Simulation summary

* pristine InP (110) facet, C atom (bonded to 3 H and C) of intact adsorbed acetic acid, 0.68 nm⁻² coverage: HSE06 ΔSCF on r2SCAN+rVV10 geometries (remark: its lab check passed, but had no case like this) C 1s core-electron binding energy (CEBE) from the adsorbate-free substrate's vacuum level on a scale anchored to one measured line 290.81 eV